Formula & Symmetry & Method & Atomic volume [A^3/atom] \\
\hline
Na2SeS & P63mc & PBEsol+D3 & 22.3 \\
RuPdP & F$\bar{4}$3m, #216 & GGA-PBEsol & 14.1 \\
MgNbFeNi & F$\bar{4}$3m, #216 & r²SCAN & 13.6 \\
Rb$_{3}$CrH$_{6}$ & Fm$\bar{3}$m, #225 & HSE & 17.4 \\
Mg$_{2}$AsP$_{7}$ & P1, #1 & r²SCAN & 20.1 \\
Ir$_{5}$CuAl$_{4}$ & P4/mmm, #123 & GGA-PBEsol & 13.2 \\
KLiO & Cmce & HSE & 14.7 \\
Lu$_{3}$Se$_{2}$S$_{2}$ & P$\bar{1}$, #2 & GGA-PBEsol & 22.7 \\
PtTeCl$_{2}$ & P$\bar{1}$, #2 & r2SCAN+rVV10 & 24.5 \\
Fr$_{2}$RbSb & P6$_{3}$/mmc, #194 & HSE & 55.9 \\
MgScZn$_{3}$ & Cmcm, #63 & MACE-MPA-0 (machine-learned potential) & 17.7 \\
Ba$_{2}$Se$_{3}$ & P$\bar{1}$, #2 & PET-OMat-S+D3(BJ) (machine-learned potential) & 33.8 \\